Simulation summary

Q: What does r2SCAN give for TiNi2Zn [Fm-3m]?
A: The mean Ti Bader volume is 9.4 Å3, the mean Ni Bader volume is 13.8 Å3 and the mean Zn Bader volume is 12.2 Å3.

Q: What does r2SCAN give for ZnSbF5 [P2_1/c]?
A: The mean Zn Bader volume is 8.9 Å3, the mean Sb Bader volume is 17.9 Å3 and the mean F Bader volume is 14.2 Å3.

Task: estimate the r2SCAN result for Rb2EuF6 [P-3m1].
Answer: mean Rb Bader volume 25.1 Å3, mean Eu Bader volume 13.8 Å3 and mean F Bader volume 16.2 Å3

Task: estimate the r2SCAN result for VPd14Sn [P4/mmm].
Answer: mean V Bader volume 10.2 Å3, mean Pd Bader volume 15.5 Å3 and mean Sn Bader volume 14.5 Å3

Task: estimate the r2SCAN result for KGa(SeO4)2 [C2/m].
Answer: mean K Bader volume 20.1 Å3, mean Ga Bader volume 6.8 Å3, mean Se Bader volume 8.3 Å3 and mean O Bader volume 15.8 Å3

Task: estimate the r2SCAN result for Li4Ho3TmS8 [R-3m].
Answer: mean Li Bader volume 3.9 Å3, mean Ho Bader volume 14.8 Å3, mean Tm Bader volume 14.1 Å3 and mean S Bader volume 30.8 Å3

Task: estimate the r2SCAN result for La12CuIn3 [P4/mmm].
Answer: mean La Bader volume 29.8 Å3, mean Cu Bader volume 30.2 Å3 and mean In Bader volume 40.8 Å3

Task: estimate the r2SCAN+rVV10 result for SrCaZn2Bi4 [I4mm].
Answer: mean Sr Bader volume 20.5 Å3, mean Ca Bader volume 15.4 Å3, mean Zn Bader volume 18.6 Å3 and mean Bi Bader volume 38.1 Å3

Q: What does r2SCAN+U+rVV10 give for Rb2MnCl4 [I4/mmm]?
A: The mean Rb Bader volume is 28.3 Å3, the mean Mn Bader volume is 10.9 Å3 and the mean Cl Bader volume is 32.4 Å3.

Task: estimate the r2SCAN result for Ta2CrRh [P4/mmm].
Answer: mean Ta Bader volume 14.9 Å3, mean Cr Bader volume 12.6 Å3 and mean Rh Bader volume 18.4 Å3

Task: estimate the r2SCAN result for Sr2NiGa7 [P-4m2].
Answer: mean Sr Bader volume 18.8 Å3, mean Ni Bader volume 17.9 Å3 and mean Ga Bader volume 20.5 Å3

Task: estimate the r2SCAN result for LaNb2N4 [Cmcm].
Answer: mean La Bader volume 16.8 Å3, mean Nb Bader volume 10.3 Å3 and mean N Bader volume 12.5 Å3